Calculated properties

We ran PET-OMat-S (machine-learned potential) on a (11-20)-oriented surface of CoAgCu2 (R3m) (6.5-Å-thick slab) and found that its surface energy is 1.27 J/m².
We ran PBEsol on a (11-20)-oriented surface of Sr6Rh2Ag (P-31m) (11.0-Å-thick slab) and found that its surface energy is 0.63 J/m².
We ran PBEsol on a (0 1 0)-oriented surface of V3C (Pnma) (6.5-Å-thick slab) and found that its surface energy is 3.40 J/m².
We ran HSE06 on the (11-20) surface of NbPtGe (P-6m2) (12.9 Å film) (remark: doubtful: it includes the strain energy of another functional's geometry) and found that its surface energy is 1.71 J/m².
When a (11-20)-oriented surface of Y4SnC2Bi (P-6m2) (5.4-Å-thick slab) is calculated with MACE-MPA-0 (machine-learned potential), the surface energy is 1.04 J/m².
When a (10-10)-oriented surface of NiWP2 (P63/mmc) (8.6-Å-thick slab) is calculated with r²SCAN+rVV10, the surface energy is 2.19 J/m².
We ran r2SCAN on a (1 0 0)-oriented surface of CdSe (cadmium(II) selenide) (Pmmn) (6.5-Å-thick slab) and found that its surface energy is 0.35 J/m².
We ran rVV10 on a (1 0 0)-oriented surface of Cd2ZnSeTe2 (I-4m2) (4.4-Å-thick slab) (remark: doubtful: it includes the strain energy of another functional's geometry) and found that its surface energy is 0.34 J/m².
We ran PET-OMat-S (machine-learned potential) on a (10-10)-oriented surface of Pb5SnS4Se2 (P-3m1) (7.3-Å-thick slab) and found that its surface energy is 0.29 J/m².
We ran HSE06 on a (1 0 1)-oriented surface of La2Hf2O5Se2 (I4/mmm) (12.0-Å-thick slab) and found that its surface energy is 0.93 J/m².
We ran PBEsol on a (0 1 0)-oriented surface of Fe2PtNi4 (Cm) (3.9-Å-thick slab) and found that its surface energy is 2.54 J/m².
We ran TM on a (1 0 0)-oriented surface of Pt4Ag (C2/m) (12.2-Å-thick slab) (remark: doubtful: it includes the strain energy of another functional's geometry) and found that its surface energy is 2.31 J/m².
We ran PET-OMAD-S (machine-learned potential) on a (1 1 0)-oriented surface of TaRh2Al (P4/mmm) (6.1-Å-thick slab) and found that its surface energy is 2.44 J/m².
When a (1 0 0)-oriented surface of PtSnS (Pca21) (15.3-Å-thick slab) is calculated with r²SCAN+SOC (remark: doubtful: it includes the strain energy of another functional's geometry), the surface energy is 1.17 J/m².
We ran r²SCAN+rVV10 on a (1 0 1)-oriented surface of Y6In3O2 (I4/mmm) (13.7-Å-thick slab) and found that its surface energy is 1.19 J/m².
When a (1 0 1)-oriented surface of Sc5Si3 (I4/mcm) (11.9-Å-thick slab) is calculated with HSE06 (remark: doubtful: it includes the strain energy of another functional's geometry), the surface energy is 1.36 J/m².
When a (1 0 0)-oriented surface of orthorhombic chromium monoboride (4.3-Å-thick slab) is calculated with LDA (remark: doubtful: it includes the strain energy of another functional's geometry), the surface energy is 4.98 J/m².
We ran r2SCAN on the (100) surface of ThCrS3 (Pnma) (3.5 Å film) (remark: not the ground state) and found that its surface energy is 0.61 J/m².
We ran r2SCAN on a (1 0 0)-oriented surface of Ti2In5 (P4/mbm) (5.0-Å-thick slab) and found that its surface energy is 1.24 J/m².
When a (1 0 0)-oriented surface of Ba2TbNbO6 (I4/m) (5.9-Å-thick slab) is calculated with HSE06 (remark: doubtful: it includes the strain energy of another functional's geometry), the surface energy is 0.89 J/m².
We ran PBEsol on a (0 0 1)-oriented surface of MgSc3In (Cmcm) (4.6-Å-thick slab) and found that its surface energy is 1.21 J/m².
We ran HSE12s on a (11-20)-oriented surface of Sc2ZrN3 (P-3m1) (9.5-Å-thick slab) (remark: doubtful: it includes the strain energy of another functional's geometry) and found that its surface energy is 3.16 J/m².
When the (100) surface of Ir4Pt5 (I4/mmm) (8.2 Å film) is calculated with r2SCAN, the surface energy is 2.31 J/m².
We ran PBEsol on a (1 0 1)-oriented surface of Sc5CuZn4 (P4/mmm) (9.6-Å-thick slab) and found that its surface energy is 1.69 J/m².